When Li₂SnTeO₆ (Pnn2, #34) is calculated with DFT-r2SCAN, the elastic constant (C11) is 145 GPa, the elastic constant (C12) is 41.8 GPa, the elastic constant (C13) is 73.2 GPa, the elastic constant (C22) is 271 GPa, the elastic constant (C23) is 93.9 GPa and the elastic constant (C33) is 214 GPa. We ran DFT-r2SCAN on Cu₂CdGeSe₃S (Cm, #8) and found that its elastic constant (C11) is 110 GPa, its elastic constant (C12) is 37.1 GPa, its elastic constant (C13) is 56.3 GPa, its elastic constant (C22) is 115 GPa, its elastic constant (C23) is 55.5 GPa and its elastic constant (C33) is 83.4 GPa. We ran DFT-r2SCAN on Be₂Sn₂AsP₃ (C2, #5) and found that its elastic constant (C46) is -1.2 GPa. When β-cadmium diphosphide (P4₃2₁2, #96) is calculated with DFT-r2SCAN, the elastic constant (C11) is 90.3 GPa, the elastic constant (C12) is 45.7 GPa, the elastic constant (C13) is 46.1 GPa, the elastic constant (C33) is 106 GPa, the elastic constant (C44) is 30.9 GPa and the elastic constant (C66) is 41.3 GPa. When sodalite-type Sr₄Al₆O₁₂Te is calculated with DFT-r2SCAN, the elastic constant (C11) is 123 GPa, the elastic constant (C12) is 70.2 GPa and the elastic constant (C44) is 49.6 GPa. We ran DFT-r2SCAN on Zr₂Ni₂AlSb (I4̄2d, #122) and found that its elastic constant (C11) is 258 GPa, its elastic constant (C12) is 72.1 GPa, its elastic constant (C13) is 70.6 GPa, its elastic constant (C33) is 251 GPa, its elastic constant (C44) is 74.5 GPa and its elastic constant (C66) is 74.9 GPa. When CuAl₅Se₈ (C2, #5) is calculated with DFT-r2SCAN, the elastic constant (C11) is 87.1 GPa, the elastic constant (C12) is 35.5 GPa, the elastic constant (C13) is 11.7 GPa, the elastic constant (C22) is 70.1 GPa, the elastic constant (C23) is 35.1 GPa and the elastic constant (C33) is 87.3 GPa. We ran DFT-r2SCAN on CuAuIn2S4 (Fmm2) and found that its elastic constant (C11) is 133 GPa, its elastic constant (C12) is 25.8 GPa, its elastic constant (C13) is 46.2 GPa, its elastic constant (C22) is 75.0 GPa, its elastic constant (C23) is 39.5 GPa and its elastic constant (C33) is 67.8 GPa. When Li₂ZnGeS₄ (Pc, #7) is calculated with DFT-r2SCAN, the elastic constant (C11) is 87.4 GPa, the elastic constant (C12) is 25.0 GPa, the elastic constant (C13) is 27.0 GPa, the elastic constant (C22) is 78.9 GPa, the elastic constant (C23) is 36.2 GPa and the elastic constant (C33) is 66.0 GPa. When Ag3SbSe2S2 (C2) is calculated with r²SCAN+rVV10 and r²SCAN, the elastic constant (C46) is -0.4 GPa. When La₃Y₁₃O₂₄ (C2, #5) is calculated with DFT-r2SCAN, the elastic constant (C46) is -0.6 GPa. We ran DFT-r2SCAN on CuBSeS (Cc, #9) and found that its elastic constant (C46) is -1.6 GPa. We ran r²SCAN+rVV10 and r²SCAN on AuAsSe (Pca21) and found that its elastic constant (C11) is 34.6 GPa, its elastic constant (C12) is 23.6 GPa, its elastic constant (C13) is 32.6 GPa, its elastic constant (C22) is 163 GPa, its elastic constant (C23) is 25.9 GPa and its elastic constant (C33) is 131 GPa. When Na2BaSi2O6 (P21) is calculated with DFT-r2SCAN, the elastic constant (C46) is -5.7 GPa. We ran PBEsol+U on Sc₂CrVO₆ (R3, #146) and found that its elastic constant (C11) is 329 GPa, its elastic constant (C12) is 174 GPa, its elastic constant (C13) is 137 GPa, its elastic constant (C33) is 263 GPa, its elastic constant (C44) is 63.6 GPa and its elastic constant (C14) is -1.9 GPa. When HgBeTe2 (Cm) is calculated with r²SCAN+rVV10 and r²SCAN, the elastic constant (C44) is 28.5 GPa, the elastic constant (C55) is 24.3 GPa, the elastic constant (C66) is 17.8 GPa, the elastic constant (C15) is 1.4 GPa, the elastic constant (C25) is 5.0 GPa and the elastic constant (C35) is -8.3 GPa. We ran r²SCAN+rVV10 and r²SCAN on orthorhombic gallium(III) selenide (Imm2, #44) and found that its elastic constant (C11) is 101 GPa, its elastic constant (C12) is 6.5 GPa, its elastic constant (C13) is 22.8 GPa, its elastic constant (C22) is 80.1 GPa, its elastic constant (C23) is 25.2 GPa and its elastic constant (C33) is 53.0 GPa. When strontium zinc oxysulfide (Cmc2₁, #36) is calculated with DFT-r2SCAN, the elastic constant (C44) is 27.1 GPa, the elastic constant (C55) is 22.4 GPa and the elastic constant (C66) is 43.2 GPa. When Ti₂Fe₃As₂ (R3m, #160) is calculated with DFT-r2SCAN, the elastic constant (C11) is 368 GPa, the elastic constant (C12) is 129 GPa, the elastic constant (C13) is 129 GPa, the elastic constant (C33) is 348 GPa, the elastic constant (C44) is 110 GPa and the elastic constant (C14) is 6.0 GPa. When Na2ZnSiO4 (Pna21) is calculated with DFT-r2SCAN, the elastic constant (C11) is 111 GPa, the elastic constant (C12) is 38.8 GPa, the elastic constant (C13) is 90.8 GPa, the elastic constant (C22) is 117 GPa, the elastic constant (C23) is 70.6 GPa and the elastic constant (C33) is 147 GPa. We ran DFT-r2SCAN on In₅S₅Br (Pmn2₁, #31) and found that its elastic constant (C44) is 17.2 GPa, its elastic constant (C55) is 26.8 GPa and its elastic constant (C66) is 19.4 GPa. When Al2Sn2S5 (Pna21) is calculated with DFT-r2SCAN, the elastic constant (C44) is 25.0 GPa, the elastic constant (C55) is 12.8 GPa and the elastic constant (C66) is 10.6 GPa. When Mg2InSbN4 (Pmn21) is calculated with DFT-r2SCAN, the elastic constant (C44) is 59.8 GPa, the elastic constant (C55) is 59.3 GPa and the elastic constant (C66) is 61.1 GPa. We ran r²SCAN+rVV10 and r²SCAN on NaSrP (P6̄2m, #189) and found that its elastic constant (C11) is 79.5 GPa, its elastic constant (C12) is 20.5 GPa, its elastic constant (C13) is 21.9 GPa, its elastic constant (C33) is 95.1 GPa and its elastic constant (C44) is 35.2 GPa.